Calculated properties

formula	space group	case	method	remark	result
WAl₅	P6₃22, no. 182	-	LAK	-	density of states within about 0.4 eV of the Fermi level 0.159 states/eV per atom
CuCo6	Cmcm	-	MS2	-	density of states within about 0.4 eV of the Fermi level 0.827 states/eV per atom; spin polarisation near the Fermi level -62.87 %; largest spin moment on one atom 1.850 μB
HfTiV₂O₈	P2, no. 3	under an applied pressure of 4.5 GPa	PBEsol	-	density of states within about 0.4 eV of the Fermi level 0.383 states/eV per atom; spin polarisation near the Fermi level 92.35 %; largest spin moment on one atom 1.035 μB
BaW6O18	P6mm	-	PBE	-	density of states within about 0.4 eV of the Fermi level 0.162 states/eV per atom
Ta2Re2SeTe7	P3m1	at 4.5 GPa	rVV10	-	density of states within about 0.4 eV of the Fermi level 0.763 states/eV per atom
CoNi₃W₈	Pm3̄m, no. 221	-	PBE	-	density of states within about 0.4 eV of the Fermi level 1.193 states/eV per atom; spin polarisation near the Fermi level -10.95 %; largest spin moment on one atom 1.077 μB
TaNb₃O₈	C2/m, no. 12	under an applied pressure of 5 GPa	PBEsol	-	density of states within about 0.4 eV of the Fermi level 0.437 states/eV per atom
perovskite KCoF3	Pm-3m	-	WC	doubtful	density of states within about 0.4 eV of the Fermi level 0.770 states/eV per atom